{"compound": "reaction Me-amd* + HI* → HMe-amd* + I* on Ni(111)", "system": "HMe-amd: N,N'-dimethylacetamidine, Me-amd: N,N'-dimethylacetamidinate", "method": "harmonic transition-state theory on optB88-vdW//rev-vdW-DF2", "remark": "the same calculation in rev-vdW-DF2 missed its lab check on barriers", "common logarithm of the rate constant of the forward reaction in s⁻¹ per site, at 200 °C and unit coverages": 11.9, "common logarithm of the rate constant of the forward reaction in s⁻¹ per site, at 300 °C and unit coverages": 12.1, "common logarithm of the rate constant of the forward reaction in s⁻¹ per site, at 400 °C and unit coverages": 12.2, "common logarithm of the rate constant of the back reaction in s⁻¹ per site, at 300 °C and unit coverages": 0.7}
{"compound": "elementary step *CH3CHCH3 → *CH3CCH3 + *H on the Si/Ti-terminated (131) facet of TiSi2 (C54 structure, a < b < c)", "method": "harmonic transition-state theory on rev-vdW-DF2", "remark": "this method missed its lab check on barriers", "log10(k_1/s⁻¹), forward step, T = 200 °C": 6.4, "log10(k_1/s⁻¹), forward step, T = 300 °C": 7.5, "log10(k_1/s⁻¹), forward step, T = 400 °C": 8.3, "common logarithm of the rate constant of the back reaction in s⁻¹ per site, at 300 °C and unit coverages": 8.2}
{"compound": "reaction CH3NC(CH3)NCH2* + O* → CH3NC(CH3)NCH* + OH* on the Co(0001) surface", "method": "harmonic transition-state theory on optB88-vdW//rev-vdW-DF2", "remark": "the same calculation in rev-vdW-DF2 missed its lab check on barriers", "common logarithm of the rate constant of the forward reaction in s⁻¹ per site, at 200 °C and unit coverages": 3.0, "common logarithm of the rate constant of the forward reaction in s⁻¹ per site, at 300 °C and unit coverages": 4.8, "common logarithm of the rate constant of the forward reaction in s⁻¹ per site, at 400 °C and unit coverages": 6.0, "common logarithm of the rate constant of the back reaction in s⁻¹ per site, at 300 °C and unit coverages": 5.6}
{"compound": "dissociation of adsorbed SiBr2N(CH3)2 into adsorbed N(CH3)2 and SiBr2 on Si-terminated ZrSi2(021) (lattice parameters c < a < b)", "method": "harmonic transition-state theory on RPBE//rev-vdW-DF2", "log10(k_1/s⁻¹), forward step, T = 200 °C": 6.0, "log10(k_1/s⁻¹), forward step, T = 300 °C": 7.1, "log10(k_1/s⁻¹), forward step, T = 400 °C": 7.9, "common logarithm of the rate constant of the back reaction in s⁻¹ per site, at 300 °C and unit coverages": 3.3}
{"compound": "reaction Co(CH2CHCH2)* → Co* + CH2CHCH2* on Co/Si-terminated CoSi(100) precovered with 15.4 Si per nm²", "system": "A = 1.17 nm²", "method": "harmonic transition-state theory on RPBE//rev-vdW-DF2", "remark": "the surface itself rearranges; the layer rearranges into a higher form than its reference, and a lower one may exist", "log10(k_1/s⁻¹), forward step, T = 200 °C": 4.3, "log10(k_1/s⁻¹), forward step, T = 300 °C": 5.9, "log10(k_1/s⁻¹), forward step, T = 400 °C": 7.0, "common logarithm of the rate constant of the back reaction in s⁻¹ per site, at 300 °C and unit coverages": 0.4}
{"compound": "the reaction Mo(CH2CHCH2)Cp(CO)2* → Mo(CH2CHCH2)(CO)2* + (Cp)* on Mo(321)", "method": "harmonic transition-state theory on RPBE//rev-vdW-DF2", "remark": "the barrier may be far too high, as the path may not begin at the reactant's lowest pose", "log10(k_1/s⁻¹), forward step, T = 200 °C": 9.4, "log10(k_1/s⁻¹), forward step, T = 300 °C": 10.3, "log10(k_1/s⁻¹), forward step, T = 400 °C": 11.0, "common logarithm of the rate constant of the back reaction in s⁻¹ per site, at 300 °C and unit coverages": -8.4, "reactive sticking coefficient at 300 °C (log10)": 0.0}
{"compound": "reaction Ir(CH2CHCH2)(CH2CCH2)* → Ir(CH2CHCH2)* + CH2CCH2* on Si-terminated IrSi(011) (axes b < a < c)", "method": "harmonic transition-state theory on optB88-vdW//rev-vdW-DF2", "remark": "the same calculation in rev-vdW-DF2 missed its lab check on barriers", "log10(k_1/s⁻¹), forward step, T = 200 °C": 4.7, "log10(k_1/s⁻¹), forward step, T = 300 °C": 6.1, "log10(k_1/s⁻¹), forward step, T = 400 °C": 7.2, "common logarithm of the rate constant of the back reaction in s⁻¹ per site, at 300 °C and unit coverages": 8.3}
{"compound": "reaction Rh(acac)3* + H* → Rh(acac)2* + Hacac* on Rh(211)", "system": "Hacac: acetylacetone (enol), acac: acetylacetonate", "method": "harmonic transition-state theory on rev-vdW-DF2", "remark": "this method missed its lab check on barriers; the saddle is only one stage's, and another may be higher; DFT didn't follow the whole path", "common logarithm of the rate constant of the forward reaction in s⁻¹ per site, at 200 °C and unit coverages": -2.1, "common logarithm of the rate constant of the forward reaction in s⁻¹ per site, at 300 °C and unit coverages": 0.5, "common logarithm of the rate constant of the forward reaction in s⁻¹ per site, at 400 °C and unit coverages": 2.4, "common logarithm of the rate constant of the back reaction in s⁻¹ per site, at 300 °C and unit coverages": -18.2}
{"compound": "reaction Al(CH3)3Cl* + TiCpCl2* → Ti(CH3)CpCl2* + Al(CH3)2Cl* on Al-terminated γ-TiAl(110)", "method": "harmonic transition-state theory on r2SCAN+rVV10//rev-vdW-DF2", "remark": "the same calculation in rev-vdW-DF2 missed its lab check on barriers; the energy of spin polarization is rev-vdW-DF2's; a lower minimum lies just before the saddle; only an estimate, as no saddle converged; the slab's lower magnetic state isn't used", "common logarithm of the rate constant of the forward reaction in s⁻¹ per site, at 200 °C and unit coverages": -3.1, "common logarithm of the rate constant of the forward reaction in s⁻¹ per site, at 300 °C and unit coverages": 0.0, "common logarithm of the rate constant of the forward reaction in s⁻¹ per site, at 400 °C and unit coverages": 2.2}
{"compound": "the reaction AlH3(N(CH3)3)* → AlH3* + N(CH3)3* on Al-terminated θ-CuAl2(001) precovered with 15.7 Al per nm²", "system": "1.46 nm² cell", "method": "harmonic transition-state theory on r2SCAN+rVV10//rev-vdW-DF2", "remark": "the same calculation in rev-vdW-DF2 missed its lab check on clean surfaces' barriers; the barrier may be too high, as the path starts above the reactants' lowest state; only an estimate, as no saddle converged; may be too fast, as any rise to the separated fragments isn't counted", "log10(k_1/s⁻¹), forward step, T = 200 °C": 4.5, "log10(k_1/s⁻¹), forward step, T = 300 °C": 6.0, "log10(k_1/s⁻¹), forward step, T = 400 °C": 7.1, "reactive sticking coefficient at 300 °C (log10)": -0.1}
{"compound": "surface reaction CH3N(CH2)CHCHN(CH3)CH3* → CH3N(CH2)CHCHN(CH2)CH3* + H* on the Ni-terminated δ-Ni2Si(100) surface (axes b < a < c)", "method": "harmonic transition-state theory on RPBE//rev-vdW-DF2", "log10(k_1/s⁻¹), forward step, T = 200 °C": 5.7, "log10(k_1/s⁻¹), forward step, T = 300 °C": 6.9, "log10(k_1/s⁻¹), forward step, T = 400 °C": 7.8, "common logarithm of the rate constant of the back reaction in s⁻¹ per site, at 300 °C and unit coverages": 8.4}
{"compound": "the reaction Al(C2H5)2* + RuCl4* → Al(C2H5)2Cl* + RuCl3* on Al-terminated RuAl(100)", "method": "harmonic transition-state theory on r2SCAN+rVV10//rev-vdW-DF2", "remark": "the same calculation in rev-vdW-DF2 missed its lab check on barriers", "common logarithm of the rate constant of the forward reaction in s⁻¹ per site, at 200 °C and unit coverages": 9.5, "common logarithm of the rate constant of the forward reaction in s⁻¹ per site, at 300 °C and unit coverages": 10.0, "common logarithm of the rate constant of the forward reaction in s⁻¹ per site, at 400 °C and unit coverages": 10.4}
{"compound": "*CH3C(O)CC(CH3)O → *CH3C(O)CC(CH2)O + *H over Ir(211)", "method": "harmonic transition-state theory on r2SCAN+rVV10//rev-vdW-DF2", "remark": "the same calculation in rev-vdW-DF2 missed its lab check on barriers; the barrier may be too low, as DFT didn't follow the whole path", "log10(k_1/s⁻¹), forward step, T = 200 °C": 4.1, "log10(k_1/s⁻¹), forward step, T = 300 °C": 5.5, "log10(k_1/s⁻¹), forward step, T = 400 °C": 6.5, "common logarithm of the rate constant of the back reaction in s⁻¹ per site, at 300 °C and unit coverages": 1.9}
{"compound": "elementary step cyclo[C(CHCH3)CHCHCHCH]* → cyclo[C(CHCH2)CHCHCHCH]* + H* on the Ru(10-11) surface", "method": "harmonic transition-state theory on RPBE//rev-vdW-DF2", "log10(k_1/s⁻¹), forward step, T = 200 °C": 9.3, "log10(k_1/s⁻¹), forward step, T = 300 °C": 9.9, "log10(k_1/s⁻¹), forward step, T = 400 °C": 10.4, "common logarithm of the rate constant of the back reaction in s⁻¹ per site, at 300 °C and unit coverages": 6.9, "reactive sticking coefficient at 300 °C (log10)": 0.0}
{"compound": "surface reaction Mo(NH2)(CO)3(ads) → Mo(NH2)(CO)2(ads) + CO(ads) on Mo/N-terminated β-Mo2N(001)", "method": "harmonic transition-state theory on optB88-vdW//rev-vdW-DF2", "remark": "the same calculation in rev-vdW-DF2 missed its lab check on barriers", "log10(k_1/s⁻¹), forward step, T = 200 °C": 9.7, "log10(k_1/s⁻¹), forward step, T = 300 °C": 10.2, "log10(k_1/s⁻¹), forward step, T = 400 °C": 10.5}
{"compound": "the reaction H2O* + I* → HI* + OH* on Cu(111)", "method": "harmonic transition-state theory on r2SCAN+rVV10//rev-vdW-DF2", "remark": "the same calculation in rev-vdW-DF2 missed its lab check on barriers", "common logarithm of the rate constant of the forward reaction in s⁻¹ per site, at 200 °C and unit coverages": -4.7, "common logarithm of the rate constant of the forward reaction in s⁻¹ per site, at 300 °C and unit coverages": -1.8, "common logarithm of the rate constant of the forward reaction in s⁻¹ per site, at 400 °C and unit coverages": 0.3, "common logarithm of the rate constant of the back reaction in s⁻¹ per site, at 300 °C and unit coverages": 12.1}
{"compound": "bond-breaking step that turns adsorbed IrF6 into adsorbed IrF5 plus fluorine adatom on Al/Ir-terminated IrAl(110)", "method": "harmonic transition-state theory on r2SCAN+rVV10//rev-vdW-DF2", "remark": "the same calculation in rev-vdW-DF2 missed its lab check on barriers; the surface itself rearranges; it probably has a faster way to split", "log10(k_1/s⁻¹), forward step, T = 200 °C": 12.3, "log10(k_1/s⁻¹), forward step, T = 300 °C": 12.4, "log10(k_1/s⁻¹), forward step, T = 400 °C": 12.5, "common logarithm of the rate constant of the back reaction in s⁻¹ per site, at 300 °C and unit coverages": -4.7, "reactive sticking coefficient at 300 °C (log10)": 0.0}
{"compound": "bond-breaking step that turns adsorbed CH2CCCCH2 into adsorbed CH2CCCCH plus hydrogen adatom on Co/Si-terminated CoSi2(110)", "method": "harmonic transition-state theory on r2SCAN+rVV10//rev-vdW-DF2", "remark": "the same calculation in rev-vdW-DF2 missed its lab check on barriers", "log10(k_1/s⁻¹), forward step, T = 200 °C": 8.0, "log10(k_1/s⁻¹), forward step, T = 300 °C": 8.8, "log10(k_1/s⁻¹), forward step, T = 400 °C": 9.4, "common logarithm of the rate constant of the back reaction in s⁻¹ per site, at 300 °C and unit coverages": 8.4, "reactive sticking coefficient at 300 °C (log10)": 0.0}
{"compound": "decomposition of adsorbed Ni(PF3)4 to adsorbed Ni(PF3)3 and adsorbed PF3 on Al/Ni-terminated NiAl(110)", "method": "harmonic transition-state theory on r2SCAN+rVV10//rev-vdW-DF2", "remark": "the same calculation in rev-vdW-DF2 missed its lab check on barriers", "log10(k_1/s⁻¹), forward step, T = 200 °C": -2.3, "log10(k_1/s⁻¹), forward step, T = 300 °C": 0.5, "log10(k_1/s⁻¹), forward step, T = 400 °C": 2.5, "common logarithm of the rate constant of the back reaction in s⁻¹ per site, at 300 °C and unit coverages": -12.2, "reactive sticking coefficient at 300 °C (log10)": -13.0}
{"compound": "bond cleavage in SiH3SiH2* yielding SiH3* and SiH2* on the Sc/Si-terminated (010) facet of ScSi (axes chosen so that c < a < b)", "method": "harmonic transition-state theory on r2SCAN+rVV10//rev-vdW-DF2", "remark": "the same calculation in rev-vdW-DF2 missed its lab check on barriers", "log10(k_1/s⁻¹), forward step, T = 200 °C": 5.7, "log10(k_1/s⁻¹), forward step, T = 300 °C": 6.9, "log10(k_1/s⁻¹), forward step, T = 400 °C": 7.7}
{"compound": "the reaction cyclo[CH(SiH3)CHCHCHCH]* → (Cp)* + SiH3* on Si-terminated NiSi2(111)", "method": "harmonic transition-state theory on r2SCAN+rVV10//rev-vdW-DF2", "remark": "the same calculation in rev-vdW-DF2 missed its lab check on barriers", "log10(k_1/s⁻¹), forward step, T = 200 °C": -1.5, "log10(k_1/s⁻¹), forward step, T = 300 °C": 1.1, "log10(k_1/s⁻¹), forward step, T = 400 °C": 3.0, "common logarithm of the rate constant of the back reaction in s⁻¹ per site, at 300 °C and unit coverages": -2.5, "reactive sticking coefficient at 300 °C (log10)": -4.7}
{"compound": "AlH(CH3)2I* → AlH(CH3)I* + CH3* on Al-terminated Al3Ti(110)", "method": "harmonic transition-state theory on RPBE//rev-vdW-DF2", "remark": "a bond is so stretched that an adsorbate may be little more than its pieces; only an estimate, as no saddle converged", "log10(k_1/s⁻¹), forward step, T = 200 °C": 10.4, "log10(k_1/s⁻¹), forward step, T = 300 °C": 10.8, "log10(k_1/s⁻¹), forward step, T = 400 °C": 11.0}
{"compound": "reaction SiF2I(a) → SiFI(a) + F(a) on PtSi(011), Si termination, b < a < c axis convention", "method": "harmonic transition-state theory on r2SCAN+rVV10//rev-vdW-DF2", "remark": "the same calculation in rev-vdW-DF2 missed its lab check on barriers", "log10(k_1/s⁻¹), forward step, T = 200 °C": 5.8, "log10(k_1/s⁻¹), forward step, T = 300 °C": 7.0, "log10(k_1/s⁻¹), forward step, T = 400 °C": 7.8, "common logarithm of the rate constant of the back reaction in s⁻¹ per site, at 300 °C and unit coverages": 4.8}
{"compound": "the reaction SiN(CH3)2* + H* → HN(CH3)2* + Si* on Si-terminated Mo5Si3(110)", "method": "harmonic transition-state theory on optB88-vdW//rev-vdW-DF2", "remark": "the same calculation in rev-vdW-DF2 missed its lab check on barriers; the saddle is only one stage's, and another may be higher; DFT didn't follow the whole path", "common logarithm of the rate constant of the forward reaction in s⁻¹ per site, at 200 °C and unit coverages": -9.6, "common logarithm of the rate constant of the forward reaction in s⁻¹ per site, at 300 °C and unit coverages": -5.8, "common logarithm of the rate constant of the forward reaction in s⁻¹ per site, at 400 °C and unit coverages": -3.0, "common logarithm of the rate constant of the back reaction in s⁻¹ per site, at 300 °C and unit coverages": 3.8}